## La2B3C2 (No. 10)
DFT (r2SCAN) results
formation energy from the elements: -0.48 eV per atom

## Pu3BiH3 (No. 223)
DFT (r2SCAN) results
density of electronic states at ε_F: 0.99 per eV per atom

## CoSc7Cl12 (No. 148)
DFT (r2SCAN) results
electron eff. mass (ab plane): 35 m₀
electron mass parallel to the c-axis: 12 m₀

## SrPdPuO6 (No. 163)
DFT (r2SCAN) results
average volume per atom: 14.9 Å^3/atom

## Au3Sn2 (P-3m1)
DFT (r2SCAN) results
electric field gradient (EFG) V_zz at tin nuclei: 10.4 ×10²¹ V/m²
EFG asymmetry (Sn): 0.00

## SrCoIO6 (No. 149)
r2SCAN with spin–orbit coupling results
spin splitting ΔE_VB: 61 meV
CB spin splitting: 11 meV

## Sr3(SeO3)2I2 (No. 5)
DFT (r2SCAN) results
effective hole mass m_h along the reciprocal axis a*: 1.4 m₀
m_h* along b: 5.8 m₀
effective hole mass along the crystallographic c axis: 6.8 m₀

## Ta6CoAl2 (No. 189)
DFT (r2SCAN) results
Ta 5d orbital occupancy per atom: 4.0
occupied Ta 5d band centre relative to E_F: -2.19 eV
Co 3d orbital occupancy per atom: 7.8
occupied Co 3d band centre relative to E_F: -2.60 eV
Al 3p orbital occupancy per atom: 2.4
occupied Al 3p band centre relative to E_F: -2.92 eV